Compound; System; Method; Result
the transition state of the gas-phase protolysis Al(CH3)2Cl + CH3OH → Al(CH3O)(CH3)Cl + CH4; singlet path; ωB97X-D3(BJ); "H···C separation in the nascent bond 1.47 Å; Mayer bond order of the forming H-C bond 0.39"
the transition state of the gas-phase reaction Al(CH3)3 + Si(OH)(OSiH3)3 → Al(OSi(OSiH3)3)(CH3)2 + CH4; "singlet path; second reactant: a molecular model of a lone silanol; surface modeled: silica"; ωB97X-D3(BJ); "H···C separation in the nascent bond 1.55 Å; Mayer bond order of the forming H-C bond 0.35"
reactant complex (RC) for Al(CH3)3 + HN(CH3)2 → Al(N(CH3)2)(CH3)2 + CH4 (protolysis, gas phase); multiplicity = 1; ωB97X-D3(BJ); "separation of the hydrogen and carbon atoms between which the reaction forms a bond 3.11 Å; H-C MBO (bond formed on reaction) 0.00"
the product complex of the gas-phase protolysis Ni(CH2CHCH2)Cp + HCl → NiCpCl + CH3CHCH2; singlet; ωB97X-D3(BJ); "separation of the hydrogen and carbon atoms between which the reaction forms a bond 1.10 Å; H-C MBO (bond formed on reaction) 0.96"
reactant complex of the gas-phase reaction HfCpCl3 + Si(OH)(NH2)3 → Hf(OSi(NH2)3)Cl3 + CpH; "singlet; second reactant: a molecular model of a silanol on nitride; surface modeled: silicon nitride"; ωB97X-D3(BJ); "separation of the hydrogen and carbon atoms between which the reaction forms a bond 2.98 Å; H-C MBO (bond formed on reaction) 0.00"
transition state for the gas-phase addition reaction MoO2Cl2 + HCHO → Mo(HCOO)(OH)Cl2; 2-step triplet route, step 1; ωB97X-D3(BJ); "H-C bond length (bond that breaks during the reaction) 1.10 Å; Mayer bond order (MBO) of the H–C bond cleaved during the reaction 0.93; separation of the hydrogen and oxygen atoms between which the reaction forms a bond 2.96 Å; H-O MBO (bond formed on reaction) 0.00; separation of the carbon and oxygen atoms between which the reaction forms a bond 2.01 Å; C-O MBO (bond formed on reaction) 0.28"
transition state for the gas-phase protolysis reaction Al(C2H5)3 + HCl → Al(C2H5)2Cl + C2H6; on the S = 0 spin surface; ωB97X-D3(BJ); "H···C separation in the nascent bond 1.72 Å; Mayer bond order of the forming H-C bond 0.15"
the product complex of the gas-phase protolysis Ru(EtCp)2 + HCl → Ru(EtCp)Cl + EtCpH; "singlet; EtCpH: 1-ethylcyclopentadiene"; ωB97X-D3(BJ); "separation of the hydrogen and carbon atoms between which the reaction forms a bond 1.09 Å; H-C MBO (bond formed on reaction) 0.94"
the reactant complex of the gas-phase reaction Ru(EtCp)2 + C6H5OH → Ru(OC6H5)(EtCp) + EtCpH; "singlet; second reactant: a molecular model of a phenolic hydroxyl; surface modeled: an oxidised carbon mask, or a resist; EtCpH: 1-ethylcyclopentadiene"; ωB97X-D3(BJ); "separation of the hydrogen and carbon atoms between which the reaction forms a bond 2.50 Å; H-C MBO (bond formed on reaction) 0.03"
reactant complex of the gas-phase reaction Ru(C2H5)Cp(CO)2 + HOSiH2OSiH2OH → Ru(OSiH2OSiH2OH)Cp(CO)2 + C2H6; "singlet; second reactant: a molecular model of a pair of neighbouring silanols; surface modeled: silica"; ωB97X-D3(BJ); "separation of the hydrogen and carbon atoms between which the reaction forms a bond 2.68 Å; H-C MBO (bond formed on reaction) 0.00"
transition state of the gas-phase reaction MoH2Cp2 + Si(OH)(NH2)3 → MoH2(OSi(NH2)3)Cp + CpH; "singlet path; second reactant: a molecular model of a silanol on nitride; surface modeled: silicon nitride"; ωB97X-D3(BJ); "H···C separation in the nascent bond 1.33 Å; Mayer bond order of the forming H-C bond 0.55"
the transition state of the gas-phase reaction Hf(CH3O)(MeCp)2(CH3) + C6H5OH → Hf(OC6H5)(CH3O)(MeCp)2 + CH4; "singlet path; second reactant: a molecular model of a phenolic hydroxyl; surface modeled: an oxidised carbon mask, or a resist"; ωB97X-D3(BJ); "H···C separation in the nascent bond 1.45 Å; Mayer bond order of the forming H-C bond 0.42"
the transition state of the gas-phase protolysis MoH2Cp2 + CH3OH → MoH2(CH3O)Cp + CpH; singlet path; ωB97X-D3(BJ); "H···C separation in the nascent bond 1.32 Å; Mayer bond order of the forming H-C bond 0.57"
product complex of the gas-phase protolysis Ru(C2H5)Cp(CO)2 + HI → Ru(C2H5)I(CO)2 + CpH; multiplicity = 1; ωB97X-D3(BJ); "separation of the hydrogen and carbon atoms between which the reaction forms a bond 1.11 Å; H-C MBO (bond formed on reaction) 0.91"
post-reaction complex of the gas-phase protolysis Ir(CH2CHCH2)(CO)3 + HCOOH → Ir(HCOO)(CO)3 + CH3CHCH2; multiplicity = 1; ωB97X-D3(BJ); "separation of the hydrogen and carbon atoms between which the reaction forms a bond 1.10 Å; H-C MBO (bond formed on reaction) 0.97"
transition state of the gas-phase reaction Hf(MeCp)2(CH3)2 + cyclo[NHSiH2NHSiH2] → Hf(cyclo[NSiH2NHSiH2])(MeCp)2(CH3) + CH4; "singlet path; second reactant: a molecular model of a silazane ring of two Si; surface modeled: silicon nitride"; ωB97X-D3(BJ); "H···C separation in the nascent bond 1.46 Å; Mayer bond order of the forming H-C bond 0.42"
transition state of the gas-phase protolysis CoCp2 + HCOOH → Co(HCOO)Cp + CpH; quartet path; ωB97X-D3(BJ); "H···C separation in the nascent bond 1.33 Å; Mayer bond order of the forming H-C bond 0.50"
gas-phase silylation Pt(CH3)3Cp + SiH4 → Pt(SiH3)(CH3)3 + CpH; -; ωB97X-D3(BJ); "H-C distance (new bond, second product) 1.11 Å; MBO of the newly formed H–C bond in product 2 0.92"
transition state of the gas-phase reaction Hf(CH3)2Cp2 + C6H5OH → Hf(OC6H5)(CH3)Cp2 + CH4; "singlet path; second reactant: a molecular model of a phenolic hydroxyl; surface modeled: an oxidised carbon mask, or a resist"; ωB97X-D3(BJ); "H···C separation in the nascent bond 1.49 Å; Mayer bond order of the forming H-C bond 0.35"
transition state of the gas-phase silylation Ir(CH2CHCHCH2)Cp + SiH4 → Ir(CH2CHCHCH2)(SiH3) + CpH; reaction step 2 of 2 on the singlet potential energy surface; ωB97X-D3(BJ); "separation of the hydrogen and carbon atoms between which the reaction forms a bond 1.52 Å; H-C MBO (bond formed on reaction) 0.40"
the transition state of the gas-phase silylation Ru(MeCp)2 + SiH4 → Ru(MeCp)(SiH3) + MeCpH; "singlet path, step 2 of 2; MeCpH: 1-methylcyclopentadiene"; ωB97X-D3(BJ); "separation of the hydrogen and carbon atoms between which the reaction forms a bond 1.58 Å; H-C MBO (bond formed on reaction) 0.37"
reactant complex of the gas-phase reaction Hf(CH3O)3Cp + Si(OH)(NH2)3 → Hf(OSi(NH2)3)(CH3O)3 + CpH; "singlet; second reactant: a molecular model of a silanol on nitride; surface modeled: silicon nitride"; ωB97X-D3(BJ); "separation of the hydrogen and carbon atoms between which the reaction forms a bond 4.36 Å; H-C MBO (bond formed on reaction) 0.00"
transition state for the gas-phase protolysis reaction Ga(C2H5)3 + HI → Ga(C2H5)2I + C2H6; on the S = 0 spin surface; ωB97X-D3(BJ); "H···C separation in the nascent bond 1.71 Å; Mayer bond order of the forming H-C bond 0.16"